Simulation summary

crystal & symmetry & system & theory & remark & result & experimental value \\
\hline
Cd2Hg2STe3 & Pmm2 & neutral Te vacancy (site 2 of 3), 32-atom cell, from the pure elements & BEEF-vdW & doubtful: it includes the strain energy of another functional's geometry & ΔE_f 0.77 eV & - \\
ZrTa5Ru6 & P2/m & (001) surface, 6.8 Å film & GGA-PBEsol & - & E_vac − E_F 4.72 eV & - \\
Ga4AlSb5 & I-4m2 & (100) slab, 4.3 Å film & HSE & - & calculated E_g^dir 1.521 eV & Al0.2Ga0.8Sb (alloy, F-43m): band gap = 0.94 eV (300 K, cast ingot, p-type 8.6e17 to 2.8e18 cm-3, optical) \\
Zr4RhGe & I422 & (100) slab, 6.5 Å film & r²SCAN+SOC & doubtful: it includes the strain energy of another functional's geometry & γ_surf 2.04 J/m^2 & - \\
Ru3GaAl2 & Cmmm & (010) slab, 6.3 Å film & r²SCAN+SOC & - & γ_surf 2.45 J/m^2 & - \\
RuCo2Al3 & P4/mmm & - & r²SCAN-L & doubtful: it includes the strain energy of another functional's geometry & E_form -0.61 eV atom⁻¹ & - \\
Sr2In2O5 & C2/m & (100) slab, 4.8 Å film & HSE & - & γ_surf 0.56 J/m^2 & - \\
cubic SrTiO3 & - & substitutional Pd on the Ti site (PdTi), 1 in 8 & PBEsol+DMFT & - & max. long-lived d moment (PM state) 0.027 μ_B; largest instantaneous d-electron local moment 1.102 μ_B & - \\